Simulation summary

[r2SCAN] TiSn7O16 (Immm): K/G = 2.10, longitudinal wave velocity = 7.21 km s⁻¹, transverse elastic wave velocity v_t = 3.89 km s⁻¹, Debye-averaged speed of sound = 4.34 km s⁻¹, T_D = 567 K, minimum lattice thermal conductivity κ_min = 1.6 W/(m K)
[r2SCAN+rVV10] Sn3Te4 (R-3m) (remark: metallic, and in good metals electrons carry most of the heat): K/G = 3.17, longitudinal wave velocity = 2.67 km s⁻¹, transverse elastic wave velocity v_t = 1.26 km s⁻¹, Debye-averaged speed of sound = 1.42 km s⁻¹, T_D = 133 K, minimum lattice thermal conductivity κ_min = 0.29 W/(m K)
[r2SCAN] tetragonal Y2Pd3ZnGe4 (P-4m2, #115) (remark: metallic, and in good metals electrons carry most of the heat): K/G = 3.63, longitudinal wave velocity = 4.50 km s⁻¹, transverse elastic wave velocity v_t = 2.02 km s⁻¹, Debye-averaged speed of sound = 2.28 km s⁻¹, T_D = 258 K, minimum lattice thermal conductivity κ_min = 0.69 W/(m K)
[r2SCAN+U] tetragonal SrMg30FeO32 (P4/mmm, #123): K/G = 1.31, longitudinal wave velocity = 9.34 km s⁻¹, transverse elastic wave velocity v_t = 5.75 km s⁻¹, Debye-averaged speed of sound = 6.34 km s⁻¹, T_D = 888 K, minimum lattice thermal conductivity κ_min = 2.6 W/(m K)
[r2SCAN+U] orthorhombic CuNiCrO4 (Imma, #74) (remark: metallic, and in good metals electrons carry most of the heat): K/G = 3.12, longitudinal wave velocity = 6.92 km s⁻¹, transverse elastic wave velocity v_t = 3.28 km s⁻¹, Debye-averaged speed of sound = 3.69 km s⁻¹, T_D = 510 K, minimum lattice thermal conductivity κ_min = 1.6 W/(m K)
[r2SCAN] hexagonal CaLa2Ag6 (P6/mmm, #191) (remark: metallic, and in good metals electrons carry most of the heat): K/G = 3.88, longitudinal wave velocity = 3.16 km s⁻¹, transverse elastic wave velocity v_t = 1.38 km s⁻¹, Debye-averaged speed of sound = 1.56 km s⁻¹, T_D = 160 K, minimum lattice thermal conductivity κ_min = 0.39 W/(m K)
[r2SCAN] cubic ThPb3 (Pm-3m, #221) (remark: metallic, and in good metals electrons carry most of the heat): K/G = 4.38, longitudinal wave velocity = 2.63 km s⁻¹, transverse elastic wave velocity v_t = 1.10 km s⁻¹, Debye-averaged speed of sound = 1.24 km s⁻¹, T_D = 120 K, minimum lattice thermal conductivity κ_min = 0.28 W/(m K)
[r2SCAN] orthorhombic Mg2Ir2Ge (Immm, #71) (remark: metallic, and in good metals electrons carry most of the heat): K/G = 2.33, longitudinal wave velocity = 4.58 km s⁻¹, transverse elastic wave velocity v_t = 2.39 km s⁻¹, Debye-averaged speed of sound = 2.68 km s⁻¹, T_D = 310 K, minimum lattice thermal conductivity κ_min = 0.79 W/(m K)
[r2SCAN] monoclinic Ag5Hg4P8Cl5 (C2/m, #12): K/G = 2.77, longitudinal wave velocity = 3.80 km s⁻¹, transverse elastic wave velocity v_t = 1.88 km s⁻¹, Debye-averaged speed of sound = 2.11 km s⁻¹, T_D = 223 K, minimum lattice thermal conductivity κ_min = 0.53 W/(m K)
[r2SCAN] orthorhombic Cu2SiSeS2 (Imm2, #44): K/G = 2.26, longitudinal wave velocity = 5.40 km s⁻¹, transverse elastic wave velocity v_t = 2.85 km s⁻¹, Debye-averaged speed of sound = 3.18 km s⁻¹, T_D = 358 K, minimum lattice thermal conductivity κ_min = 0.88 W/(m K)
[r2SCAN] orthorhombic ScMg5Au6 (Immm, #71) (remark: metallic, and in good metals electrons carry most of the heat): K/G = 2.69, longitudinal wave velocity = 3.68 km s⁻¹, transverse elastic wave velocity v_t = 1.83 km s⁻¹, Debye-averaged speed of sound = 2.06 km s⁻¹, T_D = 234 K, minimum lattice thermal conductivity κ_min = 0.60 W/(m K)
[r2SCAN+rVV10] tetragonal Sr2Ca2BiSbO (I4mm, #107): K/G = 1.41, longitudinal wave velocity = 4.30 km s⁻¹, transverse elastic wave velocity v_t = 2.60 km s⁻¹, Debye-averaged speed of sound = 2.87 km s⁻¹, T_D = 282 K, minimum lattice thermal conductivity κ_min = 0.58 W/(m K)
[r2SCAN] YMn2GeSi (I4mm) (remark: metallic, and in good metals electrons carry most of the heat): K/G = 1.51, longitudinal wave velocity = 5.46 km s⁻¹, transverse elastic wave velocity v_t = 3.23 km s⁻¹, Debye-averaged speed of sound = 3.58 km s⁻¹, T_D = 411 K, minimum lattice thermal conductivity κ_min = 0.99 W/(m K)
[r2SCAN+rVV10] C7H4OCl2 (P21): K/G = 3.00, longitudinal wave velocity = 3.29 km s⁻¹, transverse elastic wave velocity v_t = 1.58 km s⁻¹, Debye-averaged speed of sound = 1.78 km s⁻¹, T_D = 231 K, minimum lattice thermal conductivity κ_min = 0.68 W/(m K)
[r2SCAN] Hf3Ni4As4 (Pm) (remark: metallic, and in good metals electrons carry most of the heat): K/G = 2.13, longitudinal wave velocity = 4.88 km s⁻¹, transverse elastic wave velocity v_t = 2.62 km s⁻¹, Debye-averaged speed of sound = 2.93 km s⁻¹, T_D = 348 K, minimum lattice thermal conductivity κ_min = 0.90 W/(m K)
[r2SCAN+rVV10] triclinic C5H5NICl (P-1, #2): K/G = 2.97, longitudinal wave velocity = 2.65 km s⁻¹, transverse elastic wave velocity v_t = 1.28 km s⁻¹, Debye-averaged speed of sound = 1.43 km s⁻¹, T_D = 178 K, minimum lattice thermal conductivity κ_min = 0.50 W/(m K)
[r2SCAN] tetragonal Nb2Ir2InBi (I-42d, #122): K/G = 2.69, longitudinal wave velocity = 4.61 km s⁻¹, transverse elastic wave velocity v_t = 2.30 km s⁻¹, Debye-averaged speed of sound = 2.58 km s⁻¹, T_D = 281 K, minimum lattice thermal conductivity κ_min = 0.69 W/(m K)
[r2SCAN] hexagonal ErAgGe (P-62m, #189) (remark: metallic, and in good metals electrons carry most of the heat): K/G = 1.62, longitudinal wave velocity = 4.26 km s⁻¹, transverse elastic wave velocity v_t = 2.48 km s⁻¹, Debye-averaged speed of sound = 2.75 km s⁻¹, T_D = 301 K, minimum lattice thermal conductivity κ_min = 0.69 W/(m K)
[r2SCAN] CaLa2Ir2 (P4/mbm) (remark: metallic, and in good metals electrons carry most of the heat): K/G = 3.40, longitudinal wave velocity = 3.43 km s⁻¹, transverse elastic wave velocity v_t = 1.57 km s⁻¹, Debye-averaged speed of sound = 1.77 km s⁻¹, T_D = 180 K, minimum lattice thermal conductivity κ_min = 0.43 W/(m K)
[r2SCAN+rVV10] orthorhombic Ag3VSe2S2 (Cmm2, #35): K/G = 3.01, longitudinal wave velocity = 2.83 km s⁻¹, transverse elastic wave velocity v_t = 1.36 km s⁻¹, Debye-averaged speed of sound = 1.53 km s⁻¹, T_D = 152 K, minimum lattice thermal conductivity κ_min = 0.34 W/(m K)
[r2SCAN+rVV10] orthorhombic La3GeP (Pmmn, #59) (remark: metallic, and in good metals electrons carry most of the heat): K/G = 2.18, longitudinal wave velocity = 4.06 km s⁻¹, transverse elastic wave velocity v_t = 2.16 km s⁻¹, Debye-averaged speed of sound = 2.42 km s⁻¹, T_D = 233 K, minimum lattice thermal conductivity κ_min = 0.49 W/(m K)
[r2SCAN] monoclinic V5W2Mo4 (C2/m, #12) (remark: metallic, and in good metals electrons carry most of the heat): K/G = 2.97, longitudinal wave velocity = 5.83 km s⁻¹, transverse elastic wave velocity v_t = 2.81 km s⁻¹, Debye-averaged speed of sound = 3.16 km s⁻¹, T_D = 385 K, minimum lattice thermal conductivity κ_min = 1.1 W/(m K)
[r2SCAN+U] monoclinic FeNbO4 (C2/m, #12): K/G = 2.88, longitudinal wave velocity = 7.51 km s⁻¹, transverse elastic wave velocity v_t = 3.65 km s⁻¹, Debye-averaged speed of sound = 4.11 km s⁻¹, T_D = 522 K, minimum lattice thermal conductivity κ_min = 1.5 W/(m K)
[r2SCAN] hexagonal Zr3GeC2 (P6_3/mmc, #194) (remark: metallic, and in good metals electrons carry most of the heat): K/G = 1.48, longitudinal wave velocity = 7.00 km s⁻¹, transverse elastic wave velocity v_t = 4.18 km s⁻¹, Debye-averaged speed of sound = 4.62 km s⁻¹, T_D = 553 K, minimum lattice thermal conductivity κ_min = 1.4 W/(m K)